| compound | system | functional | remark | result |
|---|---|---|---|---|
| Pca2₁ HfO2 with 3.12% Mg on cation sites, compensated by vacancies on 1.56% of O sites | (111)-oriented film at +3% epitaxial strain, biaxial, one Hf31MgO63 special quasirandom structure, uniform switching in which polar layers become spacers and vice versa | r2SCAN meta-GGA | not checked against measurements | E_reversed − E_initial (dopants fixed in place) 7.9 meV per formula unit; Psp (half the switching charge along c) 37.9 μC/cm² |
| polar orthorhombic (Pca21) HfO2 with Ca on 6.25% of the cation sites and Mo on 6.25% of the cation sites | zero external stress, one special quasi-random Hf28Ca2Mo2O64 cell, domain-wall-free switching with interchange of the spacer and polar layers | DFT (PBEsol) | not checked against measurements | E_reversed − E_initial (dopants fixed in place) -3.7 meV per formula unit; Psp (half the switching charge along c) 53.9 μC/cm² |
| polar orthorhombic (Pca21) HfO2 with Si on 6.25% of the cation sites | (111) film at +2% biaxial strain, one quasi-random Hf30Si2O64 cell, uniform polarization reversal through the tetragonal structure | r²SCAN+rVV10 | not checked against measurements; the polar phase is strongly distorted; the tetragonal structure is distorted | E_reversed − E_initial (dopants fixed in place) 2.3 meV per formula unit; Psp (half the switching charge along c) 33.9 μC/cm²; out-of-plane spontaneous polarization 19.4 μC/cm² |
| Pca2₁ ZrO2 with 6.25% Sc on cation sites, compensated by vacancies on 1.56% of O sites | (001) film with εxx = εyy = +3% in the film plane, one Zr30Sc2O63 SQS supercell, all polar units switched together via the tetragonal phase | r2SCAN meta-GGA | not checked against measurements; the tetragonal structure is no minimum here, so the path may pass by others | E_reversed − E_initial (dopants fixed in place) 5.9 meV per formula unit; Psp (half the switching charge along c) 34.1 μC/cm² |